[GGA-PBEsol] HfSiC2 (R3m, no. 160), neutral silicon vacancy, 28-atom cell (remark: doubtful): net spin magnetization integrated over the cell = 0.219 μ_B, largest single-site spin moment (m_max) = 0.028 μ_B
[PBE+D3(BJ)] SnSSe (P3m1, no. 156), arsenic atom occupying a selenium lattice site (site 2 of 3), 1 in 12 (remark: doubtful: the moment doesn't fit the electron count, so bands are partly filled on this k-mesh): net spin magnetization integrated over the cell = 0.779 μ_B, largest single-site spin moment (m_max) = 0.139 μ_B
[GGA-PBE] CoCl2 (C2/m, no. 12), copper atom occupying a cobalt lattice site, 1 in 12: net spin magnetization integrated over the cell = 3.978 μ_B, largest single-site spin moment (m_max) = 2.481 μ_B
[GGA-PBEsol] ScInN2 (P4/mmm), O substituting for N (next to 2 In and 4 Sc), 1 in 16 (remark: doubtful): net spin magnetization integrated over the cell = 0.256 μ_B, largest single-site spin moment (m_max) = 0.020 μ_B